Q: What does HSE06 hybrid DFT give for orthorhombic SrCu3Ag2 (Imm2, No. 44)?
A: The ΔE_f is 0.0 eV per atom.

Task: estimate the r2SCAN meta-GGA result for hexagonal Au2B (P63/mmc, No. 194).
Answer: electronic density of states near the Fermi level (within about 0.2 eV) 0.326 states/eV per atom, intraband plasma frequency ω_p (isotropic average) 6.786 eV, ω_p (basal plane) 6.185 eV, c-axis Drude plasma frequency 7.852 eV, bulk resistivity × MFP, directional mean 10.01 10⁻¹⁶ Ω m² and basal-plane ρλ 11.10 10⁻¹⁶ Ω m²

Q: What does SevenNet-l3i5 (machine-learned potential) give for monoclinic InGa3N3As (Cm, No. 8)?
A: The lowest optical-branch frequency at the BZ center (negative for an imaginary mode) is 69.56 1/cm.

Q: What does DFT (PBEsol) give for cubic FeSi (Pm-3m, No. 221) (biaxially strained by +1% in the (110) plane)?
A: The average volume per atom is 10 Å³ per atom.

Task: estimate the HSE06 hybrid DFT result for ZnPdNiIn (F-43m).
Answer: average volume per atom 15 Å³ per atom

Q: What does LAK give for monoclinic FeBiTe (P21/c, No. 14)?
A: The ΔE_f is 0.4 eV per atom.

Task: estimate the PET-MAD-S 1.6 (machine-learned potential) result for monoclinic Rb2AcYTeS3 (Pm, No. 6).
Answer: G_VRH 23.46 GPa, Young's modulus E in the Hill approximation 57.73 GPa, maximum zone-centre phonon frequency ω_max of the modelled cell 254.9 1/cm, energy relative to the composition-weighted average of Rb2AcYTe4 and Rb2AcYS4 in their P2/m forms 14.23 meV per atom, Hill-averaged Poisson ratio 0.230 and polycrystalline P-wave velocity 3.839 km s⁻¹

Q: What does r²SCAN+rVV10 give for monoclinic ordered CaGaAlSe3.5S0.5 (Pm, No. 6)?
A: The energy relative to the composition-weighted average of CaGaAlS4 and CaGaAlSe4 in their Cmcm forms is -0.376 meV per atom.